Simulation summary

DFT (PBE) gives orthorhombic Ba₂TiSnO₆ (space group Amm2, no. 38) (-1% uniaxial strain along [001]) an energy relative to the unstrained structure of 0.876 meV atom⁻¹ and an applied uniaxial stress (σ > 0 for tension) of -1.769 GPa. MACE-MPA-0 (machine-learned potential) predicts that SnSi5C2 (space group Cm) (+1.5% biaxial strain in the (001) plane) has an energy relative to the unstrained structure of 3.225 meV atom⁻¹ and a ⟨σ_∥⟩ (tension positive) of 2.099 GPa. optB88-vdW predicts that alpha-SnO (space group P4/nmm) (+0.5% biaxial strain in the (001) plane) has an energy relative to the unstrained structure of 0.443 meV atom⁻¹ and a ⟨σ_∥⟩ (tension positive) of 0.709 GPa. DFT-LDA gives rhombohedral MoSeTe (space group R3m, no. 160) (+1% biaxial strain in the (0001) plane) an energy relative to the unstrained structure of 2.396 meV atom⁻¹ and a ⟨σ_∥⟩ (tension positive) of 1.846 GPa. PET-MAD-S 1.6 (machine-learned potential) predicts that hexagonal Hf₅ZrN₆ (space group P-6m2, no. 187) (-1% biaxial strain in the (0001) plane) has an energy relative to the unstrained structure of 3.578 meV atom⁻¹ and a ⟨σ_∥⟩ (tension positive) of -5.178 GPa. DFT (PBEsol) gives cubic Na₃As (space group Fm-3m, no. 225) (-1.5% uniaxial strain along [110]) an energy relative to the unstrained structure of 0.663 meV atom⁻¹ and an applied uniaxial stress (σ > 0 for tension) of -0.455 GPa. CHGNet 0.3.0 (machine-learned potential) gives a freestanding sheet of CrTe₂ (+4% uniaxial strain in its plane, at right angles to a shortest lattice vector) an energy relative to the unstrained structure of 2.368 meV atom⁻¹ and a uniaxial stress (tension positive) of 0.479 N/m. PET-OMat-S (machine-learned potential) gives a freestanding sheet of Sb₂SeTe₂ (+1.5% biaxial strain in its plane) an energy relative to the unstrained structure of 3.065 meV atom⁻¹ and an average in-plane stress σ_2D (+ tensile, − compressive) of 1.008 N/m. PET-MAD-S 1.6 (machine-learned potential) predicts that monoclinic Cs₂PNO₆ (space group Pm, no. 6) (+2% biaxial strain in the (100) plane) (remark: doubtful: it relaxed to a cell whose proportions differ from the given one's by over 8%) has an energy relative to the unstrained structure of 0.594 meV atom⁻¹ and a ⟨σ_∥⟩ (tension positive) of 0.124 GPa. CHGNet 0.3.0 (machine-learned potential) gives trigonal ordered In₀.₇₅Ga₀.₂₅N (space group P3m1, no. 156) (+2% biaxial strain in the (0001) plane) an energy relative to the unstrained structure of 5.889 meV atom⁻¹ and a ⟨σ_∥⟩ (tension positive) of 3.073 GPa. MACE-MPA-0 (machine-learned potential) predicts that orthorhombic Mn₂CuAl (space group Pmmm, no. 47) (+1.5% shear strain between [010] and [100]) has an energy relative to the unstrained structure of 1.055 meV atom⁻¹ and a τ of 1.728 GPa. MACE-MPA-0 (machine-learned potential) gives BaSrTi2O6 (space group Amm2) (+2.4% shear strain between [010] and [001]) an energy relative to the unstrained structure of 0.504 meV atom⁻¹ and a τ of 0.544 GPa.